Simulation summary

hR6-CaSi$_{2}$ by r2SCAN+rVV10 -> magnetic moment 0.00 μB per atom
LuCuO$_{3}$ [No. 2] by r2SCAN+U+rVV10 -> magnetic moment 0.00 μB per atom
kawazulite (Bi$_{2}$Te$_{2}$Se) by rev-vdW-DF2 -> magnetic moment 0.00 μB per atom
ordered Ga$_{0.25}$Al$_{0.75}$As [No. 31] by HSE06 hybrid DFT -> magnetic moment 0.00 μB per atom
Na$_{2}$AgAl$_{4}$Si$_{2}$ [No. 129] by r2SCAN meta-GGA -> magnetic moment 0.00 μB per atom
ScMgSb [No. 129] by r2SCAN meta-GGA -> magnetic moment 0.00 μB per atom
KAgAl$_{2}$Te$_{4}$ [No. 142] by r2SCAN meta-GGA -> magnetic moment 0.00 μB per atom
Y$_{2}$Ag$_{7}$O$_{2}$IBr$_{7}$Cl [No. 107] by r2SCAN meta-GGA -> magnetic moment 0.00 μB per atom
Ag$_{2}$InAlSe$_{4}$ [No. 82] by r2SCAN meta-GGA -> magnetic moment 0.00 μB per atom
cubic La$_{2}$O$_{3}$ by r2SCAN meta-GGA -> magnetic moment 0.00 μB per atom
ordered CuSe$_{0.5}$S$_{0.5}$ [No. 129] by r2SCAN meta-GGA -> magnetic moment 0.00 μB per atom
Ga$_{6}$N$_{5}$ [No. 156] by r2SCAN meta-GGA -> magnetic moment 0.00 μB per atom